Computed values

HBr* → Br* + H* on W(110) was studied in rev-vdW-DF2 (remark: the saddle is mainly another motion than the bond's breaking), where its Br-H distance in the transition state (breaking bond) equals 1.53 Å, its magnitude of the transition state's imaginary frequency (rigid slab) equals 177 cm-1, its net Bader charge on the adsorbate in the transition state equals -0.09 e and its zero-point correction to the forward barrier equals -0.04 eV.